Computed values

CrKP₂Se₇ in C2, #5 by r2SCAN+rVV10 → closest P–Se contact distance 2.18 angstrom, closest Cr–Se contact distance 2.53 angstrom, closest K–Se contact distance 3.44 angstrom
MnTlK₂Cl₈ in P1̄, #2 by r2SCAN+U+rVV10 → closest Mn–Cl contact distance 2.27 angstrom, closest Tl–Cl contact distance 2.45 angstrom, closest K–Cl contact distance 3.07 angstrom
UBi₂NaS₆ in R3, #146 by r2SCAN+rVV10 → closest U–S contact distance 2.62 angstrom, closest Na–S contact distance 2.76 angstrom, closest Bi–S contact distance 2.79 angstrom
AgPd₄Ca₂As₃ in P4̄m2, #115 by DFT-r2SCAN → closest Pd–As contact distance 2.38 angstrom, closest Pd–Ag contact distance 2.63 angstrom, closest Ca–Pd contact distance 3.22 angstrom
CuGa3As2Te2 in P-4m2 by r2SCAN+rVV10 → closest Ga–As contact distance 2.47 angstrom, closest Cu–Te contact distance 2.53 angstrom
Ag₂IrBa₄ in C2/m, #12 by DFT-r2SCAN → Ag–Ag nearest-neighbor distance 2.87 angstrom, closest Ba–Ir contact distance 3.00 angstrom
ScZr4P5 in I4/mmm by DFT-r2SCAN → closest Sc–P contact distance 2.64 angstrom, closest Zr–P contact distance 2.65 angstrom
AgPd(BF4)F2 in P1 by DFT-r2SCAN → closest B–F contact distance 1.37 angstrom, closest Pd–F contact distance 1.91 angstrom, closest Ag–F contact distance 2.27 angstrom
AlGaRh₂Ni₂Ti₂ in P4̄m2, #115 by DFT-r2SCAN → closest Rh–Al contact distance 2.60 angstrom, closest Ti–Rh contact distance 2.60 angstrom, closest Ni–Ga contact distance 2.61 angstrom, closest Ti–Ni contact distance 2.61 angstrom
Ta₃Ca₂KO₁₀ in P4/mmm, #123 by DFT-r2SCAN → closest Ta–O contact distance 1.78 angstrom, closest Ca–O contact distance 2.49 angstrom, closest K–O contact distance 3.13 angstrom
Pt₂Pd₂Ca₂P₃ in I4̄m2, #119 by DFT-r2SCAN → closest Pt–P contact distance 2.31 angstrom, closest Pd–P contact distance 2.48 angstrom, closest Ca–P contact distance 3.09 angstrom
MoBiO₄F in P2₁/c, #14 by DFT-r2SCAN → closest Mo–O contact distance 1.74 angstrom, closest Bi–F contact distance 2.21 angstrom
Sr3Pt2 in R-3 by DFT-r2SCAN → Pt–Pt nearest-neighbor distance 2.96 angstrom, closest Sr–Pt contact distance 3.05 angstrom
CsPd2Cl8 in P2/m by r2SCAN+rVV10 → closest Pd–Cl contact distance 2.29 angstrom, closest Cs–Cl contact distance 3.48 angstrom
V₈MgO₂₀ in Pm, #6 by r2SCAN+U+rVV10 → closest V–O contact distance 1.57 angstrom, closest Mg–O contact distance 1.96 angstrom
IrTl₂CsBr₈ in P2/m, #10 by r2SCAN+rVV10 → closest Ir–Br contact distance 2.47 angstrom, Br–Br nearest-neighbor distance 2.90 angstrom, closest Tl–Br contact distance 3.21 angstrom, closest Cs–Br contact distance 3.77 angstrom